| compound | symmetry | case | functional | on-site force constant of Nb along the softest direction [eV/Å²] | middle eigenvalue of the on-site force-constant matrix of Nb [eV/Å²] | maximum principal value of the onsite force-constant tensor Φ$_{ii}$ of the niobium atom [eV/Å²] |
|---|---|---|---|---|---|---|
| GaInO$_4$Zn | #160 | substitutional niobium on the indium site, ordered model, q = +2 | r²SCAN | 15.1 | 26.2 | 26.2 |